{"compound": "YbCuSb", "space_group": "P6_3mc", "system": "(11-20) slab, thickness t = 6.7 Å", "method": "r2SCAN", "remark": "doubtful: so small a gap may close between the k-points; 4f levels left out", "calculated energy gap [eV]": 0.08}
{"compound": "RhGa4", "space_group": "P-421c", "system": "(001) surface, 6.5 Å film", "method": "PBEsol", "calculated energy gap [eV]": 0.00}
{"compound": "MgCoAs", "space_group": "Pnma", "system": "(110) surface, 6.7 Å film", "method": "r2SCAN", "remark": "doubtful", "calculated energy gap [eV]": 0.00}
{"compound": "ordered AgAl0.5Ga0.5Se2", "space_group": "Pc", "method": "PBEsol", "calculated energy gap [eV]": 0.78}
{"compound": "Hf2ZnIn", "space_group": "P4/mmm", "system": "(110) slab, thickness t = 4.3 Å", "method": "HSE06", "calculated energy gap [eV]": 0.00}
{"compound": "gray As", "system": "nanosheet, layer number N = 1", "method": "evGW0@r²SCAN", "calculated energy gap [eV]": 3.18, "experiment": "bulk As (amorphous): band gap 1.18 eV (300 K)"}
{"compound": "In5Sn6", "space_group": "C2/m", "system": "(110) slab, thickness t = 16.2 Å", "method": "HSE06", "calculated energy gap [eV]": 0.00}
{"compound": "MgZnCdSe2Te", "space_group": "Cmc2_1", "method": "HSE06@PBE", "calculated energy gap [eV]": 1.91}
{"compound": "RuIr4", "space_group": "R-3m", "method": "HSE06", "calculated energy gap [eV]": 0.00}
{"compound": "Sb2OS2", "space_group": "Cmc2_1", "method": "evGW0@PBEsol", "calculated energy gap [eV]": 1.01}
{"compound": "BaMo2F8", "space_group": "Immm", "system": "(010) slab, thickness t = 8.3 Å", "method": "HSE06", "remark": "not the ground state", "calculated energy gap [eV]": 3.47}
{"compound": "YScCu2Ga2", "space_group": "P-3m1", "system": "(11-20) slab, thickness t = 4.2 Å", "method": "HSE06", "calculated energy gap [eV]": 0.00}
{"compound": "HfTiSn", "space_group": "P63/mmc", "method": "r2SCAN", "calculated energy gap [eV]": 0.00}
{"compound": "CuIn", "space_group": "P6/mmm", "system": "(10-10) slab, thickness t = 15.3 Å", "method": "BEEF-vdW", "calculated energy gap [eV]": 0.00}
{"compound": "ordered Hf0.5Ti0.5NiSi", "space_group": "P-4m2", "method": "LDA", "calculated energy gap [eV]": 0.75}
{"compound": "LiMgCl2Br", "space_group": "P2_1/m", "system": "(010) slab, thickness t = 9.4 Å", "method": "HSE06", "calculated energy gap [eV]": 5.83}
{"compound": "PbSn2Te3", "space_group": "Immm", "system": "(010) slab, thickness t = 15.9 Å", "method": "HISS+SOC", "calculated energy gap [eV]": 0.25}
{"compound": "Ge2S3Te", "system": "sheet", "method": "HSE12", "calculated energy gap [eV]": 0.00}
{"compound": "YNbN2", "space_group": "Pnma", "system": "(100) slab, thickness t = 8.4 Å", "method": "HSE06", "calculated energy gap [eV]": 0.36}
{"compound": "In3NSb2", "space_group": "I-4m2", "method": "HSE06", "calculated energy gap [eV]": 0.00}
{"compound": "BaPd4Ge4", "space_group": "I4/m", "system": "(001) slab, thickness t = 9.5 Å", "method": "SCAN+rVV10", "calculated energy gap [eV]": 0.00}
{"compound": "α-LiGaO2", "method": "evGW0@r²SCAN", "calculated energy gap [eV]": 6.69, "experiment": "LiGaO2 (Pna21): band gap 5.2 eV"}
{"compound": "ordered Ba1.5Sr0.5HfSe4", "space_group": "Pm", "method": "SOGGA11-X", "calculated energy gap [eV]": 4.68}
{"compound": "Bi2Sb2Te3", "space_group": "R-3m", "system": "(11-20) slab, thickness t = 8.7 Å", "method": "HISS", "calculated energy gap [eV]": 0.42}